{"compound": "step in which adsorbed NH₃ and adsorbed O react to give adsorbed NH₂ and adsorbed OH on Mo(111)", "method": "r²SCAN+rVV10//rev-vdW-DF2", "remark": "not checked against measurements", "reaction energy (each species adsorbed separately) [eV]": -0.16}
{"compound": "the reaction AlCl3* → AlCl2* + Cl* on Ru(0001)", "method": "RPBE//rev-vdW-DF2", "remark": "this method puts whole depositions too far uphill", "reaction energy (each species adsorbed separately) [eV]": -0.29}
{"compound": "amorphous SiO2 with 4.1 OH per nm²", "system": "reaction O-H* + HfI4 → O-HfI3* + HI at a full inhibitor layer of (dimethylamino)trimethylsilane (bound by SiMe3(NMe2) + H* → SiC3H9* + C2H7N; 2.8 per nm²), 1.45 nm² cell", "method": "r²SCAN+rVV10", "remark": "not checked against measurements; one patch of a glass that a learned potential made; the slab has a lower form", "reaction energy (from the separated reactants to the adsorbed products) [eV]": 1.23, "reaction energy (from the separated reactants to the separated products) [eV]": 1.13}
{"compound": "the reaction W((CH3)3CN)2(N(CH3)2)2* + H* → W((CH3)3CN)2(N(CH3)2)* + HN(CH3)2* on W(110)", "method": "optB88-vdW//rev-vdW-DF2", "remark": "this method puts whole depositions too far uphill", "reaction energy (each species adsorbed separately) [eV]": -0.19}
{"compound": "step in which adsorbed NH₃ and adsorbed I react to give adsorbed NH₂ and adsorbed HI on Ir(111)", "method": "rev-vdW-DF2", "remark": "not checked against measurements", "reaction energy (each species adsorbed separately) [eV]": 2.09}
{"compound": "reaction Rh(CH2CHCHCH2)(Cp)* → Rh(Cp)* + CH2CHCHCH2* on Rh(211)", "method": "RPBE//rev-vdW-DF2", "remark": "this method puts whole depositions too far uphill", "reaction energy (each species adsorbed separately) [eV]": -1.75}
{"compound": "a-Si₃N₄ slab terminated by NH₂ (4.3 nm⁻²) and NH (4.3 nm⁻²)", "system": "reaction EtOH → OEt* + H* (by O-H scission, opening one of the surface's Si-N bonds; EtOH = ethanol), in-plane cell area 1.16 nm²", "method": "rev-vdW-DF2//r²SCAN+rVV10", "remark": "not checked against measurements; its edge-sharing tetrahedra may be unusually reactive; one patch of a glass that a learned potential made; the slab has a lower form", "reaction energy (from the separated reactants to the adsorbed products, with the surface annealed) [eV]": -0.98}
{"compound": "the reaction TiBr4* + AlCl2* → AlBrCl2* + TiBr3* on Al-terminated Al3Ti(110)", "method": "r²SCAN+rVV10//rev-vdW-DF2", "remark": "this method puts whole depositions too far uphill; may include the slab's own magnetism; the program warned about an electronic state", "reaction energy (each species adsorbed separately) [eV]": -0.03}